Computed values

According to Stillinger-Weber (force field), ordered ZnS0.8Te0.2 (R3m) (at 3 GPa) (remark: without LO-TO splitting) has a top optical phonon of 468 cm⁻¹.
According to DFT (LDA), vanadium diantimonide (I4/mcm) (remark: without LO-TO splitting) has a top optical phonon of 237 cm⁻¹.